Relaxed structures from a DFT study of Hf on Al's site near the interface of amorphous HfO2 on amorphous Al2O3

They can include metastable forms and reference structures, such as a clean host or a free molecule. Learned potentials proposed many of the starting structures, and made any amorphous part.

A periodic cell (Al103Hf81O316, charge +1), relaxed in HSE06:
500
Lattice="11 11 0 -11 11 0 0 0 23.3476" pbc="T T T"
Al 3.317 7.165 0.016
Al 3.315 18.171 0.021
O 0.764 4.524 0.146
Hf 0.054 6.558 0.24
O 0.766 15.521 0.156
Hf 0.051 17.559 0.247
Hf 1.201 9.512 0.339
Hf 1.202 20.519 0.328
Hf -6.295 13.289 0.433
Hf 4.706 13.296 0.439
O -1.317 3.076 0.501
O 3.763 5.458 0.527
O -8.58 11.187 0.515
O 2.418 11.181 0.526
O -1.316 14.068 0.515
O 3.765 16.464 0.53
O -3.86 7.266 0.597
O 7.146 7.276 0.583
Hf -2.822 12.836 0.799
Hf 8.176 12.848 0.794
Hf -6.475 9.998 0.972
Hf 4.526 9.992 0.963
O -0.936 8.234 1.149
Hf -2.923 8.942 1.078
Hf 8.073 8.951 1.07
O -0.947 19.231 1.144
O 1.749 7.615 1.157
O 1.745 18.626 1.161
O -6.574 7.828 1.334
O 4.428 7.825 1.329
O -2.402 10.981 1.469
O 8.595 10.993 1.464
O -3.533 4.987 1.574
O -3.538 15.999 1.585
O 1.005 1.955 1.672
O 1.011 12.953 1.689
O -4.674 9.824 1.794
O 6.324 9.827 1.793
Hf -5.646 5.818 1.856
Hf 5.349 5.809 1.856
O -0.816 5.644 2.003
O -6.59 12.133 1.993
O 4.403 12.153 2.006
O -5.938 14.746 1.955
O 5.061 14.758 1.959
O -0.82 16.634 2.006
Hf 0.079 3.78 2.145
Hf 0.077 14.782 2.158
O 0.881 9.87 2.345
O 0.861 20.901 2.324
O -7.588 9.931 2.626
O 3.43 9.935 2.623
O -3.931 12.758 2.616
O 7.057 12.766 2.607
Hf -8.645 11.734 2.742
Hf 2.357 11.725 2.756
O 1.633 4.422 3.059
Hf 2.901 8.001 3.056
Hf -0.334 8.35 3.145
O 1.632 15.43 3.073
Hf 2.892 18.997 3.065
Hf -0.348 19.394 3.135
O -2.549 9.031 3.158
O 8.449 9.051 3.152
Hf -2.564 5.27 3.306
O 3.901 6.279 3.32
Hf -2.567 16.277 3.325
O 3.898 17.276 3.322
Hf -3.597 10.888 3.358
Hf 7.398 10.901 3.353
O -1.457 3.492 3.519
O -4.394 6.466 3.49
O -1.46 14.492 3.529
O -4.41 17.475 3.484
O 1.184 7.203 3.698
Hf -5.697 13.637 3.668
Hf 5.294 13.63 3.664
O 1.156 18.241 3.704
O -7.503 12.826 4.129
O 3.491 12.817 4.147
O -1.579 6.964 4.179
O -1.579 17.986 4.162
O -3.9 3.982 4.332
O -3.912 14.968 4.324
O -9.731 11.88 4.43
O 1.269 11.854 4.45
O -2.029 11.566 4.484
O 8.963 11.585 4.479
Hf 2.605 5.166 4.606
O -6.489 15.233 4.607
O 4.525 15.228 4.618
Hf 2.631 16.144 4.615
Hf -3.532 7.934 4.733
Hf 7.467 7.947 4.719
O -4.632 9.754 4.715
O 6.368 9.772 4.722
O -7.762 8.54 4.939
O 3.244 8.558 4.928
O -0.233 9.162 4.975
Hf -2.611 13.512 5.04
O -0.236 20.191 4.971
Hf 8.391 13.529 5.051
O -4.538 12.572 5.167
O 6.448 12.59 5.165
Hf -0.228 11.108 5.483
Hf 10.772 11.141 5.469
O 1.914 3.525 5.577
Hf -5.273 5.561 5.642
O 1.911 14.511 5.582
Hf -5.292 16.572 5.617
O -3.251 17.049 5.704
O -3.253 6.065 5.768
O -5.238 7.592 5.858
O 5.779 7.604 5.87
O 1.321 6.06 6.045
Hf -6.347 9.295 6.009
Hf 4.649 9.291 6.02
O 1.348 17.06 6.037
Hf -0.441 18.206 6.046
O -0.942 5.095 6.135
Hf -0.481 7.183 6.082
O -6.813 11.278 6.094
O 4.17 11.274 6.126
Hf -8.363 12.641 6.086
Hf 2.622 12.629 6.103
O -0.926 16.105 6.102
O -0.707 2.104 6.176
O -2.421 8.623 6.221
O 8.576 8.628 6.2
O -0.714 13.079 6.182
O 3.81 5.903 6.435
O 3.822 16.866 6.47
O -9.581 11.043 6.808
O 1.406 11.029 6.842
O -2.882 3.188 6.911
O -2.875 14.182 6.902
Hf 0.642 4.136 7.016
O -6.64 13.828 7.013
O 4.321 13.812 7.011
Hf 0.644 15.147 7.003
Hf -5.345 12.25 7.205
Hf 5.655 12.262 7.191
O 0.912 8.215 7.309
O 0.931 19.226 7.297
O -1.099 10.64 7.42
O 9.906 10.65 7.39
Hf -2.569 16.136 7.424
O -4.728 4.994 7.517
Hf -2.573 5.118 7.485
Hf 7.92 9.87 7.544
O -3.267 11.834 7.549
O 7.734 11.851 7.496
O -4.719 16.012 7.485
Hf 2.546 6.967 7.639
Hf -3.074 9.842 7.585
Hf 2.561 17.972 7.643
O -5.111 10.121 7.679
O 5.881 10.149 7.694
O 1.612 2.435 7.834
O -7.293 8.705 7.824
O 3.695 8.708 7.826
O -1.403 17.957 7.807
O -1.412 6.932 7.856
O 1.579 13.433 7.857
Hf -1.561 1.815 8.078
Hf -1.563 12.808 8.074
Hf 0.649 20.966 8.338
O -0.921 3.82 8.424
O 1.528 5.336 8.394
Hf 0.633 9.933 8.366
O -0.922 14.829 8.396
O 1.489 16.356 8.397
Hf -6.093 15.037 8.622
Hf 4.863 15.039 8.611
O -7.112 11.801 8.678
O 3.858 11.823 8.751
O 5.977 13.368 8.942
O -4.984 13.374 8.955
O 4.153 5.891 9.311
O 8.373 9.309 9.344
O 4.113 16.896 9.305
O 0.005 0.822 9.365
O -2.624 9.221 9.369
Hf -6.715 9.937 9.41
Hf 4.264 9.928 9.421
O -0.008 11.811 9.403
O -2.625 5.481 9.533
O -2.617 16.522 9.465
Hf 2.18 12.642 9.634
Hf -8.781 12.669 9.615
O 3.215 3.508 9.681
O -8.868 10.352 9.728
O 3.151 14.508 9.687
O 2.105 10.345 9.752
Hf -1.604 18.411 9.799
Hf -1.581 7.324 9.862
O 2.254 7.307 9.913
O -0.004 8.658 9.902
O 2.26 18.326 9.929
O -0.009 19.722 9.888
O -2.1 2.186 9.992
O -5.233 8.441 10.004
O 5.772 8.48 10.003
O -2.068 13.225 10.013
Hf 2.223 5.225 10.275
Hf 2.2 16.243 10.267
O -5.148 10.943 10.427
Hf -1.419 15.144 10.43
Hf -1.417 4.067 10.523
O 5.776 10.964 10.484
O 0.805 3.812 10.563
O 0.71 14.91 10.655
O 5.567 14.998 10.791
Hf -6.496 7.149 10.871
Hf 4.532 7.153 10.865
Hf -5.414 12.897 10.901
Hf 5.463 12.916 10.881
O -5.377 14.98 10.859
O -0.505 6.045 11.024
Hf 7.223 9.65 11.049
O -0.522 17.172 10.966
Hf -3.78 9.568 11.056
O -7.364 8.977 11.239
O 3.623 8.96 11.228
Hf -0.821 0.876 11.293
Hf 1.516 8.872 11.336
Hf -0.837 11.876 11.316
O -7.295 12.495 11.262
O 3.585 12.544 11.333
Hf 1.525 19.939 11.325
O -2.701 18.895 11.419
O -2.651 7.843 11.485
O 1.274 1.461 11.583
O 1.158 12.548 11.669
O -2.75 11.224 11.759
O 8.225 11.309 11.75
O -2.763 15.562 11.925
O -2.785 4.427 12.034
Al -4.513 4.744 12.045
O 3.207 5.955 12
O -4.897 6.488 12.022
O 3.159 16.926 12.015
O -0.831 2.731 12.118
O 6.112 6.53 12.059
O -0.031 10.113 12.056
Al -4.499 15.804 12.097
O -0.037 21.124 12.092
Al 0.873 3.195 12.228
O -1.005 13.766 12.252
Al 0.69 14.279 12.295
Al -8.278 12.216 12.738
O -4.514 12.993 12.721
O 6.379 13.073 12.685
Al -0.331 17.493 12.703
Al -0.267 6.268 12.775
O 1.098 7.447 12.826
Al 2.603 12.28 12.81
O 1.136 18.479 12.803
Al -3.54 7.301 12.962
O -4.184 9.057 12.987
O 6.831 9.14 12.989
Al -3.534 18.402 12.965
O 0.643 4.785 13.117
O 2.1 10.432 13.186
O -8.896 10.46 13.201
O 0.098 15.844 13.195
Al 8.065 12.33 13.311
O 2.229 2.91 13.366
Al -2.928 12.136 13.356
O 2.063 14.105 13.387
O -1.958 6.324 13.564
Al 2.735 6.59 13.617
O -1.936 17.625 13.564
Al 2.729 17.607 13.627
O -6.785 11.639 13.672
O -1.184 11.627 13.693
O 9.79 11.737 13.661
O -4.444 4.616 13.844
Al 0.329 10.57 13.838
O 4.095 11.752 13.762
Hf -2.138 15.393 13.869
O -4.258 15.569 13.858
Al 0.309 21.675 13.858
Al -2.657 4.536 13.952
O -7.502 8.191 14.005
O 3.522 8.175 13.994
Al -5.379 12.49 14.218
Al 5.562 12.567 14.208
O -2.409 2.804 14.271
Al -7.464 10.015 14.263
Al 3.527 10.009 14.268
O -2.458 13.535 14.449
O 4.43 5.835 14.453
O -4.036 11.345 14.54
O 6.96 11.488 14.509
O 4.332 16.876 14.502
Al 1.513 4.074 14.682
O 6.733 7.347 14.742
Al -4.203 9.58 14.687
Al 6.8 9.72 14.668
O -4.286 7.329 14.751
O 0.9 12.162 14.824
Al 1.416 15.082 14.786
O 0.837 1.195 14.875
Al -0.812 2.113 14.884
Al -6.158 7.538 15.039
Al 4.886 7.516 15.005
Al -0.776 12.928 14.955
O 1.888 16.81 15.042
O 1.981 5.815 15.072
Al -5.52 15.606 15.093
Al 5.377 15.636 15.132
O -0.17 9.586 15.22
O -0.194 20.634 15.198
O -0.191 3.798 15.328
O -5.873 9.46 15.309
O 5.134 9.518 15.264
O -0.335 14.757 15.334
O -5.731 13.806 15.362
O 5.188 13.848 15.387
O -2.774 9.119 15.629
O 8.207 9.202 15.613
O -2.605 5.196 15.789
O 2.976 10.708 15.807
O -7.973 10.789 15.781
O -2.537 16.234 15.839
Al -2.799 7.247 15.885
Al -2.794 18.334 15.866
O 2.382 3.175 15.989
Al -8.839 12.331 16.038
O 2.29 14.147 16.023
Al 2.174 12.277 16.062
O -1.022 7.037 16.202
O -1.021 18.102 16.248
Al 9.313 10.424 16.343
O 9.613 12.217 16.3
Al -0.767 5.157 16.429
Al -1.694 10.336 16.39
O -1.268 12.111 16.412
Al 0.058 8.404 16.512
Al -0.779 16.247 16.53
Al 0.059 19.479 16.506
O -6.739 7.32 16.703
O 4.326 7.34 16.673
Al 2.269 6.228 16.81
Al 2.296 17.255 16.8
O -5.127 15.872 16.866
O 5.84 15.9 16.881
Al -6.673 10.307 16.99
Al 4.328 10.28 16.982
Al -5.476 13.405 17.136
Al 5.491 13.403 17.14
O 1.615 18.909 17.149
O 1.629 7.889 17.162
O 5.25 11.736 17.217
Al -3.379 4.659 17.333
O 0.72 5.474 17.341
O -5.711 11.732 17.272
O -3.72 13.837 17.347
Al -3.368 15.655 17.342
O 0.749 16.469 17.345
O 7.228 13.849 17.354
O -3.656 7.148 17.483
O -3.628 18.171 17.476
O -3.003 10.951 17.599
O 8.006 10.978 17.607
Al -2.476 12.62 17.572
Al 8.495 12.657 17.554
O -0.641 20.729 17.621
O -0.658 9.629 17.653
O -8.522 12.536 17.744
Al 2.543 3.371 17.777
Al -5.402 7.609 17.812
Al 5.631 7.627 17.798
O 2.488 12.514 17.758
Al 2.534 14.353 17.799
O -1.429 4.369 17.926
O 3.196 5.162 17.891
O 3.189 16.14 17.868
O -5.482 9.333 18.011
O 5.547 9.35 18.003
O -1.382 15.379 17.979
O 2.977 10.046 18.224
O -8.041 10.064 18.204
Al 4.907 4.981 18.434
O -6.576 14.162 18.392
O 4.402 14.151 18.41
Al 4.893 15.968 18.45
Al 2.124 8.635 18.691
Al -4.136 10.234 18.698
Al 6.895 10.233 18.705
Al 2.114 19.652 18.684
O 1.173 3.536 18.946
Al 0.161 5.035 19.025
O 1.176 14.519 18.968
O -1.878 2.053 19.12
O -3.387 5.121 19.071
O -1.866 13.044 19.136
Al 0.178 16.02 19.055
O -3.373 16.118 19.069
O -5.702 6.573 19.172
O 5.334 6.581 19.157
Al -0.296 10.352 19.241
Al -8.309 11.506 19.247
Al -0.3 21.386 19.234
Al -2.989 6.964 19.265
Al 2.697 11.484 19.265
Al -2.984 17.968 19.264
O -1.268 6.867 19.502
O -3.35 8.853 19.498
O 7.667 8.853 19.509
O -1.265 17.868 19.508
Al -2.182 3.837 19.579
O -10.132 11.631 19.57
O 0.866 11.611 19.566
Al -2.171 14.834 19.599
O 0.692 8.971 19.683
O 0.669 19.981 19.66
O 1.127 6.245 19.954
O 3.071 7.911 19.951
O 1.131 17.251 19.957
O 3.053 18.928 19.952
O -4.295 11.428 20.078
O 6.704 11.428 20.079
Al 1.018 2.308 20.2
Al 1.012 13.281 20.216
O -8.23 12.999 20.271
O 2.763 12.981 20.289
O -5.64 15.44 20.255
O 5.351 15.433 20.261
O -1.547 10.773 20.383
O 9.451 10.791 20.38
Al -7.01 14.221 20.383
Al 3.978 14.211 20.398
O -0.731 4.222 20.536
Al 0.01 7.539 20.454
O 3.794 10.64 20.547
O -7.212 10.65 20.532
Al -2.733 12.273 20.528
Al 8.264 12.283 20.519
Al 0.01 18.55 20.453
O -0.723 15.217 20.561
Al 2.699 6.31 20.78
Al 2.7 17.32 20.789
O -3.16 14.035 20.858
O 7.838 14.042 20.852
Al -5.277 6.091 20.973
Al 5.731 6.092 20.971
O -3.738 6.982 20.988
O -3.728 17.979 20.989
O 2.997 4.539 21.121
Al -7.014 8.898 21.14
Al 3.995 8.885 21.144
O 2.99 15.54 21.125
Al -3.748 8.717 21.208
Al 7.259 8.713 21.216
Al -5.711 11.313 21.248
Al 5.295 11.309 21.256
O 5.077 13.249 21.421
O -5.922 13.253 21.417
O -5.33 9.382 21.524
O 5.678 9.379 21.539
Al -4.606 14.494 21.641
Al 6.391 14.495 21.636
O -6.672 6.974 21.713
O 4.339 6.972 21.715
O 0.502 2.429 21.908
O 0.5 13.414 21.923
Al -1.454 10.627 22.129
Al 9.546 10.644 22.125
O 0.063 8.073 22.16
O 0.074 19.081 22.16
Al -0.614 3.879 22.348
O -2.516 12.012 22.302
O 8.479 12.023 22.298
O -4.6 5.104 22.394
O 1.951 6.357 22.423
O -2.611 9.314 22.428
O 8.399 9.324 22.425
Al -0.609 14.873 22.366
O -4.595 16.102 22.396
O 1.947 17.357 22.432
O -1.551 5.538 22.717
O -1.549 16.535 22.727
O -7.866 8.98 22.781
O 3.134 8.975 22.781
Al 2.518 4.577 22.895
O 0.074 10.944 22.887
O -10.92 10.958 22.873
Al 2.517 15.581 22.902
O -5.821 11.399 23.024
O 5.182 11.404 23.033
O -8.157 13.819 23.229
O 2.844 13.821 23.234
Al 1.365 1.582 23.282
Al -3.22 5.734 23.316
Al 1.371 12.581 23.299
O -4.369 13.73 23.298
O 6.629 13.739 23.295
Al -3.218 16.736 23.324

A periodic cell (Al103Hf81O316, net moment 1 μB), relaxed in HSE06:
500
Lattice="11 11 0 -11 11 0 0 0 23.3476" pbc="T T T"
Al 3.311 7.168 0.016
Al 3.31 18.17 0.009
O 0.762 15.526 0.149
O 0.762 4.525 0.152
Hf 0.049 6.558 0.247
Hf 0.047 17.562 0.242
Hf 1.195 9.517 0.332
Hf 1.195 20.516 0.326
Hf -6.291 13.299 0.431
Hf 4.697 13.308 0.44
O -1.321 3.077 0.507
O 3.76 5.461 0.527
O -8.582 11.184 0.513
O 2.411 11.188 0.517
O -1.318 14.073 0.508
O 3.761 16.463 0.517
O -3.871 7.261 0.606
O 7.143 7.274 0.598
Hf -2.821 12.837 0.792
Hf 8.166 12.855 0.8
Hf -6.479 9.999 0.96
Hf 4.522 9.998 0.961
O -0.953 8.225 1.15
Hf -2.934 8.943 1.072
Hf 8.069 8.954 1.078
O -0.948 19.233 1.145
O 1.743 7.62 1.155
O 1.743 18.62 1.154
O -6.579 7.827 1.324
O 4.425 7.829 1.326
O -2.407 10.979 1.462
O 8.589 10.998 1.468
O -3.537 4.979 1.572
O -3.535 15.996 1.588
O 1.008 1.955 1.678
O 1.006 12.957 1.68
O -4.682 9.825 1.792
O 6.318 9.832 1.797
Hf -5.65 5.822 1.852
Hf 5.349 5.816 1.855
O -0.822 5.635 2.004
O -6.595 12.142 1.99
O 4.393 12.156 2.002
O -5.936 14.753 1.953
O 5.055 14.762 1.964
O -0.818 16.64 2.003
Hf 0.079 3.778 2.15
Hf 0.076 14.786 2.153
O 0.863 9.882 2.333
O 0.868 20.887 2.328
O -7.582 9.933 2.619
O 3.415 9.935 2.615
O -3.937 12.758 2.602
O 7.047 12.765 2.608
Hf -8.639 11.733 2.743
Hf 2.352 11.731 2.749
O 1.628 4.427 3.066
Hf 2.894 7.998 3.053
Hf -0.347 8.369 3.142
O 1.63 15.426 3.073
Hf 2.893 18.998 3.056
Hf -0.343 19.378 3.137
O -2.561 9.034 3.155
O 8.449 9.049 3.156
Hf -2.568 5.265 3.305
O 3.893 6.276 3.312
Hf -2.569 16.273 3.329
O 3.896 17.275 3.315
Hf -3.605 10.891 3.359
Hf 7.396 10.902 3.362
O -1.46 3.486 3.519
O -4.397 6.461 3.487
O -1.458 14.493 3.526
O -4.41 17.471 3.488
O 1.169 7.223 3.691
Hf -5.693 13.636 3.664
Hf 5.293 13.632 3.668
O 1.165 18.227 3.699
O -7.498 12.825 4.13
O 3.493 12.816 4.145
O -1.589 6.963 4.169
O -1.576 17.978 4.164
O -3.901 3.975 4.336
O -3.909 14.962 4.324
O -9.723 11.873 4.434
O 1.268 11.857 4.441
O -2.029 11.567 4.473
O 8.969 11.582 4.48
Hf 2.617 5.157 4.614
O -6.48 15.234 4.608
O 4.522 15.229 4.621
Hf 2.624 16.15 4.616
Hf -3.538 7.93 4.728
Hf 7.472 7.938 4.724
O -4.632 9.751 4.718
O 6.371 9.761 4.724
O -7.76 8.548 4.926
O 3.245 8.55 4.922
O -0.251 9.17 4.97
Hf -2.608 13.51 5.043
O -0.229 20.182 4.968
Hf 8.392 13.524 5.056
O -4.534 12.562 5.15
O 6.454 12.576 5.16
Hf -0.228 11.114 5.479
Hf 10.778 11.13 5.472
O 1.923 3.512 5.573
Hf -5.278 5.556 5.65
O 1.916 14.511 5.581
Hf -5.285 16.565 5.634
O -3.244 17.038 5.713
O -3.256 6.06 5.769
O -5.24 7.588 5.856
O 5.786 7.595 5.873
O 1.309 6.051 6.029
Hf -6.35 9.29 6.012
Hf 4.65 9.278 6.02
O 1.345 17.059 6.042
O -0.95 5.08 6.125
Hf -0.497 7.172 6.069
O -6.805 11.275 6.088
O 4.175 11.26 6.116
Hf -8.358 12.629 6.089
Hf 2.628 12.625 6.102
O -0.923 16.1 6.114
Hf -0.448 18.199 6.061
O -0.7 2.1 6.181
O -2.424 8.604 6.221
O 8.589 8.617 6.201
O -0.715 13.078 6.173
O 3.809 5.906 6.43
O 3.818 16.875 6.462
O -9.576 11.03 6.807
O 1.409 11.023 6.828
O -2.883 3.175 6.917
O -2.882 14.178 6.901
Hf 0.64 4.114 7.003
O -6.622 13.833 7.015
O 4.331 13.797 7.017
Hf 0.647 15.134 7.011
Hf -5.341 12.247 7.206
Hf 5.653 12.238 7.2
O 0.896 8.213 7.282
O 0.928 19.219 7.306
O -1.101 10.631 7.409
O 9.913 10.645 7.386
Hf -2.557 16.123 7.449
O -4.731 4.984 7.519
Hf -2.573 5.108 7.484
O -3.268 11.827 7.527
O 7.734 11.834 7.503
O -4.71 16.022 7.505
Hf 2.513 6.965 7.625
Hf -3.074 9.836 7.577
Hf 7.932 9.852 7.552
O -5.111 10.115 7.677
O 5.888 10.121 7.69
Hf 2.559 17.964 7.652
O 1.623 2.42 7.833
O -7.296 8.702 7.823
O 3.696 8.685 7.819
O 1.595 13.421 7.849
O -1.405 17.949 7.82
O -1.406 6.913 7.853
Hf -1.562 1.805 8.084
Hf -1.564 12.801 8.076
Hf 0.652 20.962 8.35
O -0.915 3.813 8.424
O 1.591 5.272 8.355
Hf 0.638 9.93 8.357
O -0.916 14.808 8.395
O 1.489 16.349 8.402
Hf -6.075 15.032 8.637
Hf 4.872 15.021 8.63
O -7.106 11.795 8.664
O 3.87 11.781 8.733
O 5.986 13.343 8.944
O -4.977 13.367 8.958
O 8.413 9.304 9.344
O 4.112 16.88 9.302
O 0.004 0.816 9.366
O 4.189 5.888 9.357
O -2.64 9.211 9.361
Hf -6.711 9.932 9.412
Hf 4.284 9.882 9.419
O 0.004 11.797 9.381
O -2.627 5.473 9.529
O -2.585 16.494 9.492
Hf 2.203 12.627 9.631
Hf -8.758 12.666 9.614
O 3.243 3.5 9.695
O 2.12 10.308 9.746
O -8.86 10.355 9.73
O 3.156 14.499 9.686
O 2.141 7.271 9.839
Hf -1.566 18.369 9.826
Hf -1.589 7.323 9.859
O -0.033 8.675 9.884
O 2.274 18.317 9.93
O 0.013 19.713 9.899
O -2.098 2.187 9.995
O -5.239 8.436 10
O 5.818 8.451 10.002
O -2.091 13.197 9.993
Hf 2.243 5.239 10.264
Hf 2.184 16.229 10.278
O -5.147 10.941 10.422
Hf -1.409 4.07 10.524
O 5.795 10.933 10.476
Hf -1.398 15.088 10.475
O 0.818 3.836 10.566
O 0.737 14.84 10.627
O 5.582 14.974 10.786
Hf -6.501 7.139 10.863
Hf 4.654 7.092 10.91
Hf -5.388 12.901 10.91
Hf 5.507 12.885 10.885
O -5.297 14.98 10.887
O -0.523 6.051 11.034
Hf 7.261 9.639 11.044
O -0.444 17.144 10.974
Hf -3.784 9.567 11.057
O 3.64 8.864 11.184
O -7.362 8.972 11.238
Hf -0.805 0.879 11.297
Hf 1.529 8.825 11.302
Hf -0.814 11.809 11.302
O -7.273 12.493 11.261
O 3.63 12.519 11.313
Hf 1.531 19.925 11.337
O -2.678 18.89 11.404
O -2.655 7.841 11.485
O 1.294 1.47 11.576
O 1.212 12.471 11.627
O 8.241 11.31 11.75
O -2.746 11.209 11.751
O -2.78 4.424 12.035
Al -4.51 4.733 12.044
O 3.221 5.976 11.988
O -4.895 6.474 12.013
O -2.639 15.565 11.998
O 3.173 16.912 12.009
O -0.813 2.736 12.111
O 6.196 6.484 12.091
O 0 10.058 12.056
O -0.017 21.131 12.097
Al 0.891 3.203 12.225
O -0.943 13.66 12.188
Al -4.378 15.745 12.159
Al 0.739 14.194 12.27
Al -8.257 12.219 12.736
O -4.49 13.004 12.72
O 6.405 13.067 12.691
Al -0.282 17.436 12.74
Al -0.265 6.263 12.781
O 1.112 7.429 12.824
Al 2.64 12.231 12.791
O 1.163 18.467 12.811
Al -3.544 7.293 12.958
O -4.194 9.047 12.985
O 6.859 9.13 12.981
Al -3.476 18.396 12.978
O 0.652 4.784 13.124
O 2.14 10.386 13.171
O -8.881 10.472 13.217
O 0.223 15.77 13.162
Al 8.08 12.32 13.319
O 2.239 2.909 13.37
Al -2.892 12.154 13.354
O 2.11 14.016 13.367
O -1.895 17.669 13.541
O -1.957 6.32 13.57
Al 2.742 6.59 13.614
Al 2.747 17.594 13.624
O -6.757 11.641 13.663
O -1.172 11.555 13.681
O 4.141 11.707 13.734
O 9.808 11.745 13.658
O -4.443 4.596 13.842
Al 0.359 10.517 13.836
Al -10.679 10.681 13.867
O -4.218 15.558 13.918
Al -2.656 4.531 13.955
O -7.484 8.191 13.998
O 3.548 8.16 13.995
Hf -2.014 15.451 14.045
Al -5.35 12.497 14.214
Al 5.582 12.55 14.205
O -2.398 2.802 14.268
Al -7.44 10.019 14.265
Al 3.553 9.993 14.273
O -2.41 13.509 14.444
O 4.447 5.819 14.47
O -4.018 11.345 14.53
O 6.974 11.47 14.509
O 4.354 16.871 14.485
Al 1.522 4.078 14.688
O -4.279 7.31 14.742
Al -4.193 9.589 14.678
Al 6.801 9.694 14.669
Al 1.396 15.051 14.739
O 6.735 7.387 14.76
O 0.926 12.07 14.806
O 0.841 1.199 14.891
Al -0.804 2.118 14.889
Al -0.751 12.852 14.934
Al -6.144 7.531 15.028
Al 4.892 7.497 15.022
O 1.919 16.783 15.025
O 1.994 5.818 15.074
Al -5.493 15.589 15.113
Al 5.374 15.619 15.127
O -0.155 9.532 15.215
O -0.198 20.651 15.203
O -0.183 3.799 15.334
O -5.859 9.462 15.31
O 5.141 9.508 15.288
O -0.273 14.558 15.299
O -5.724 13.778 15.39
O 5.205 13.822 15.395
O -2.775 9.104 15.626
O 8.192 9.228 15.648
O -2.605 5.182 15.794
O 3.012 10.723 15.803
O -7.941 10.813 15.782
Al -2.798 7.234 15.876
O -2.634 16.327 15.923
Al -2.842 18.369 15.944
O 2.389 3.178 15.996
Al -8.831 12.339 16.043
Al 2.176 12.276 16.042
O 2.32 14.135 15.988
O -1.026 7.018 16.212
O 9.601 12.237 16.302
Al -0.758 5.153 16.438
Al -1.695 10.311 16.394
Al 9.298 10.447 16.359
O -1.238 12.06 16.415
O -1.097 18.215 16.383
Al 0.06 8.379 16.521
Al -0.802 16.374 16.458
Al 0.053 19.525 16.53
O -6.736 7.312 16.687
O 4.285 7.32 16.684
Al 2.302 6.236 16.813
Al 2.286 17.256 16.77
O -5.147 15.844 16.904
O 5.831 15.896 16.877
Al -6.671 10.312 17.004
Al 4.321 10.295 17
O 1.615 18.923 17.135
O 1.627 7.882 17.179
Al -5.463 13.395 17.164
Al 5.496 13.397 17.154
Al -3.391 4.675 17.339
O 0.738 5.47 17.339
O 5.279 11.726 17.289
O 0.736 16.494 17.306
O -5.683 11.715 17.358
O -3.706 13.831 17.366
O 7.228 13.863 17.373
Al -3.379 15.653 17.381
O -3.66 7.136 17.475
O -3.702 18.22 17.529
O -3 10.954 17.596
O 8 11 17.627
Al -2.444 12.618 17.554
Al 8.497 12.673 17.569
O -0.622 20.796 17.629
O -0.664 9.6 17.658
O 2.491 12.515 17.743
Al 2.544 3.372 17.784
Al -5.406 7.602 17.8
Al 5.567 7.63 17.836
O -8.52 12.537 17.751
Al 2.53 14.353 17.763
O -1.413 4.381 17.944
O 3.191 5.149 17.91
O 3.176 16.142 17.85
O -5.499 9.319 18.007
O 5.498 9.349 18.04
O -1.378 15.423 17.958
O -8.05 10.07 18.204
O 2.951 10.056 18.224
O -6.581 14.147 18.419
O 4.394 14.155 18.406
Al 4.873 15.971 18.439
Al 4.896 4.966 18.456
Al 2.11 8.644 18.7
Al -4.174 10.268 18.674
Al 6.853 10.266 18.699
Al 2.107 19.654 18.678
O 1.176 14.523 18.934
O 1.176 3.53 18.956
Al 0.173 5.028 19.021
Al 0.178 16.019 18.998
O -1.872 2.065 19.133
O -3.384 5.133 19.076
O -1.849 13.053 19.127
O -3.374 16.137 19.095
O -5.714 6.571 19.162
O 5.281 6.571 19.183
Al -0.306 10.355 19.233
Al -2.998 6.984 19.261
Al -8.309 11.509 19.255
Al 2.678 11.496 19.258
Al -3.009 18.006 19.277
Al -0.3 21.402 19.252
O -1.284 6.904 19.515
O -3.384 8.873 19.479
O 7.639 8.9 19.523
O 0.847 11.626 19.549
O -1.302 17.921 19.543
Al -2.179 3.851 19.588
O -10.126 11.637 19.59
Al -2.157 14.849 19.588
O 0.688 8.986 19.701
O 0.667 19.989 19.66
O 1.112 17.258 19.932
O 3.046 18.93 19.946
O 1.119 6.253 19.954
O 3.061 7.923 19.959
O -4.298 11.436 20.084
O 6.69 11.449 20.093
Al 1.021 2.309 20.215
Al 0.991 13.3 20.196
O -8.231 12.996 20.291
O 2.744 12.99 20.283
O -5.635 15.435 20.27
O 5.343 15.437 20.256
O -1.555 10.774 20.377
O 9.452 10.807 20.398
Al -7.01 14.217 20.39
Al 3.965 14.216 20.386
O -0.727 4.232 20.546
Al 0.003 7.549 20.462
O -7.209 10.651 20.531
O 3.781 10.653 20.546
Al -2.73 12.281 20.515
Al 8.259 12.292 20.526
O -0.705 15.217 20.547
Al 0.001 18.56 20.453
Al 2.694 6.316 20.779
O -3.149 14.043 20.85
Al 2.681 17.321 20.771
O 7.835 14.053 20.857
Al -5.283 6.097 20.963
Al 5.719 6.096 20.981
O -3.752 7 20.979
O -3.762 18.01 20.992
O 2.996 4.543 21.121
Al -7.018 8.897 21.136
Al 3.982 8.9 21.149
O 2.976 15.545 21.11
Al -3.758 8.736 21.191
Al 7.24 8.743 21.222
Al -5.71 11.318 21.252
Al 5.279 11.325 21.26
O -5.919 13.255 21.425
O 5.059 13.261 21.423
O -5.339 9.388 21.54
O 5.658 9.398 21.563
Al -4.598 14.5 21.635
Al 6.38 14.502 21.632
O -6.679 6.978 21.704
O 4.327 6.978 21.724
O 0.498 2.432 21.919
O 0.493 13.417 21.914
Al -1.462 10.628 22.123
Al 9.537 10.654 22.14
O 0.064 8.08 22.17
O 0.079 19.093 22.164
O -2.519 12.017 22.294
O 8.468 12.033 22.307
Al -0.617 3.882 22.354
O -4.603 5.113 22.387
O 1.944 6.356 22.424
O -2.62 9.316 22.422
O 8.388 9.334 22.436
Al -0.612 14.876 22.355
O -4.591 16.108 22.4
O 1.939 17.36 22.418
O -1.556 5.542 22.721
O -1.553 16.539 22.72
O -7.873 8.98 22.775
O 3.124 8.981 22.783
Al 2.515 4.58 22.896
O 0.067 10.948 22.879
O -10.928 10.964 22.888
Al 2.51 15.584 22.888
O -5.818 11.407 23.028
O 5.173 11.419 23.037
O -8.157 13.822 23.232
O 2.835 13.827 23.227
Al 1.365 1.582 23.288
Al -3.226 5.734 23.318
Al 1.365 12.585 23.288
O -4.363 13.739 23.294
O 6.62 13.747 23.294
Al -3.217 16.737 23.331
